DFT results

| Crystal | Symmetry | Functional | Remark | Energy of mixing from SrY2F8 and SrLa2F8 in the C2/m structure [meV/atom] |
|---|---|---|---|---|
| SrLaYF₈ | C2, no. 5 | WC | doubtful: it includes the strain energy of another functional's geometry | 8.888 |